Computed values

crystal; symmetry; case; functional; remark; energy of substitution [eV]
CdSn₂Te₃; I4/mmm; Bi at the Sn position (BiSn), 1 in 10; BEEF-vdW; doubtful: it includes the strain energy of another functional's geometry; 0.20
orthorhombic lanthanum tantalate; -; Co at the Ta position (CoTa), 1 in 4; DFT-r2SCAN; -; 9.28
cubic antiperovskite Ca₃SiO; -; P at the Si position (PSi), 1 in 7; r2SCAN+D3(BJ)-ATM; -; -0.85
ZrTiPt₂Si₂; Pmc2₁; Ni at the Pt position (NiPt) (next to 2 Pt, 4 Si, 4 Ti and 2 Zr), 1 in 8; DFT (LDA); doubtful: it includes the strain energy of another functional's geometry; 0.58
ScSCl; Pmmn; Zr at the Sc position (ZrSc), 1 in 8; r2SCAN+D3(BJ); -; 1.49
thortveitite-type scandium pyrogermanate; C2/m; W at the Ge position (WGe), 1 in 6; MS0; doubtful: it includes the strain energy of another functional's geometry; 2.12
Mg₄La₂PtCu; Amm2; Mn at the Cu position (MnCu), 1 in 4; MACE-MPA-0 (machine-learned potential); -; 1.07
SrCaSn₂O₆; Pmn2₁; Sb at the Ca position (SbCa), 1 in 4; DFT-HSE06; doubtful: it includes the strain energy of another functional's geometry; 6.82
CaMgLaAg; P4mm; In at the Mg position (InMg), 1 in 8; DFT-PBEsol; -; -0.94
NbMo₅; C2/m; Ta at the Nb position (TaNb), 1 in 6; DFT-PBEsol; -; -0.14
PdAl₂; Fm3̄m; W at the Pd position (WPd), 1 in 16; DFT-PBEsol; doubtful; 4.00
NaAgTl2F6; R3; Br substituting for F (2-fold site), 1 in 18; DFT-HSE06; -; 1.70
C15 TiCr₂; -; vanadium at the Ti position, 1 in 8; r2SCAN+SOC; -; 0.31
CdZnSe₂; C2; Cl at the Se position (ClSe) (next to 1 Cd and 3 Zn), 1 in 18; PET-OMat-S (machine-learned potential); -; -0.07
Th₂Al₂C₃; Pnnm; Zr at the Th position (ZrTh), 1 in 8; PET-MAD-S 1.6 (machine-learned potential); -; 0.47
CaNi₂P₂O₈; R3̄; Na at the Ca position (NaCa), 1 in 4; r2SCAN+rVV10; -; 4.90
B11 TiAu; P4/nmm; Cu at the Au position (CuAu), 1 in 16; DFT-HSE06; -; 0.63
Ni2AuInSb; P3m1; Bi substituting for Sb, 1 in 6; MACE-MPA-0 (machine-learned potential); -; 0.66
PtAgF₄; Fmmm; Ir at the Pt position (IrPt), 1 in 4; DFT-HSE06; doubtful: it relaxed to a cell whose proportions differ from the given one's by over 8%; -2.10
Mo2S2SeTe; P-6m2; I substituting for Se, 1 in 6; r2SCAN+rVV10; -; 1.66
Bi₃SbS₂Te₄; Pm; Ge at the Sb position (GeSb), 1 in 4; DFT (LDA); doubtful: it includes the strain energy of another functional's geometry; 0.39
Cu₃NbS₃Se; R3m; As at the Se position (AsSe), 1 in 4; DFT-HSE06; -; 2.28
1T-platinum diselenide; -; Na at the Pt position (NaPt), 1 in 18; rVV10; -; 0.50
Zn₄SeTe₃; P4̄3m; As at the Se position (AsSe), 1 in 4; DFT-HSE06; doubtful; 2.12
Ni₂InBi; P6̄m2; Ge at the Bi position (GeBi) (site 1 of 2), 1 in 9; SevenNet-l3i5 (machine-learned potential); -; -0.71
B8 aluminium phosphide; -; Ge at the P position (GeP), 1 in 24; DFT-r2SCAN; -; 1.87
Nb₂Pd; P4/nmm; Ag at the Pd position (AgPd), 1 in 8; DFT-HSE06; doubtful: it includes the strain energy of another functional's geometry; 1.30
Pt2Pd3; I4/mmm; Au substituting for Pd (next to 8 Pd and 4 Pt), 1 in 15; r2SCAN+SOC; doubtful: it includes the strain energy of another functional's geometry; -0.04
BTO; C222₁; Se at the O position (SeO) (site 3 of 5), 1 in 18; DFT (LDA); doubtful: it includes the strain energy of another functional's geometry; 5.35
magnesium indium selenide; I4̄; Hg at the In position (HgIn) (site 1 of 2), 1 in 10; rVV10; doubtful: it includes the strain energy of another functional's geometry; 1.96
ScCuGe; P31m; Al at the Ge position (AlGe) (next to 3 Cu and 6 Sc), 1 in 9; DFT-PBEsol; -; 1.41
InAl₄Te₇; Pmn2₁; Pb at the Al position (PbAl) (site 2 of 2), 1 in 16; DFT-PBEsol; -; 0.45